Simulation summary

Calculations on Ni on Zn's site in ZrCuSiAs-type LaZnAsO (space group P4/nmm) with r2SCAN with HSE06 band edges yield a zero-phonon line for electron capture in charge state 0 of 0.71 eV, a Franck–Condon shift for electron capture at charge 0 of 0.22 eV, an average phonon energy for electron capture in charge state 0 of 21 meV, a lower bound on the Huang–Rhys factor S for electron capture in charge state 0 of 10.7, a classical barrier for nonradiative electron capture in the 0 charge state of 0.26 eV and a peak emission energy Eem for electron capture at charge 0 (if radiative) of 0.49 eV. With r2SCAN with HSE06 band edges, we obtain for an O interstitial (O_i) in rock-salt OSr a 0–0 transition energy for hole capture starting from charge state -2 of 2.79 eV, a dFC (hole capture, initial charge state -2) of 1.34 eV, a mean phonon energy ħω for hole capture at q = -2 of 36 meV, a S (Huang–Rhys, lower bound) for h⁺ capture at q = -2 of 37.3, a classical barrier ΔEb for non-radiative hole capture in the -2 charge state of 0.39 eV and a vertical emission energy for radiative hole capture by the -2 state of 1.45 eV. Calculations on substitutional Se on the P site (SeP) in tetragonal CdP2 (8b position, fractional coordinates 0.02, 0.02, 0.63) with r2SCAN with HSE06 band edges (remark: further charges may be stable) yield a 0–0 transition energy for hole capture starting from charge state -1 of 1.57 eV, a dFC (hole capture, initial charge state -1) of 0.57 eV, a mean phonon energy ħω for hole capture at q = -1 of 13 meV, a S (Huang–Rhys, lower bound) for h⁺ capture at q = -1 of 45.3, a classical barrier ΔEb for non-radiative hole capture in the -1 charge state of 0.44 eV and a vertical emission energy for radiative hole capture by the -1 state of 1.00 eV. Calculations on Mg on Ga's site in Ga4SiO8 (space group C2/m) (site 4i at 0.24 0 0.64) with r2SCAN with HSE06 band edges (remark: further charges may be stable) yield a zero-phonon line for electron capture in charge state 0 of 3.29 eV, a Franck–Condon shift for electron capture at charge 0 of 1.18 eV, an average phonon energy for electron capture in charge state 0 of 71 meV, a lower bound on the Huang–Rhys factor S for electron capture in charge state 0 of 16.6, a classical barrier for nonradiative electron capture in the 0 charge state of 0.95 eV and a peak emission energy Eem for electron capture at charge 0 (if radiative) of 2.11 eV.